compound  space group  method  result
La2PdZn4Ge3  P-4m2  r2SCAN  magnitude of C_Q(Pd) 73.2 MHz; highest zero-field quadrupole resonance frequency of the Pd nuclei 21.9 MHz
BaPdNpTe3  P21/m  r2SCAN+rVV10  magnitude of C_Q(Pd) 134 MHz; highest zero-field quadrupole resonance frequency of the Pd nuclei 35.6 MHz
tetragonal SrScAg₂  P4/mmm, tetragonal  r2SCAN  magnitude of C_Q(Sc) 8.65 MHz; highest zero-field quadrupole resonance frequency of the Sc nuclei 1.85 MHz; electric field gradient (EFG) V_zz at silver nuclei -2.23 ×10²¹ V/m²; η_Q(Ag) 0.00
hexagonal Ca₂LaAl₆  P6/mmm, hexagonal  r2SCAN  magnitude of C_Q(La) 4.10 MHz; highest zero-field quadrupole resonance frequency of the La nuclei 0.878 MHz; electric field gradient (EFG) V_zz at aluminum nuclei 2.55 ×10²¹ V/m²; η_Q(Al) 0.45; magnitude of C_Q(Al) 9.04 MHz; highest zero-field quadrupole resonance frequency of the Al nuclei 2.62 MHz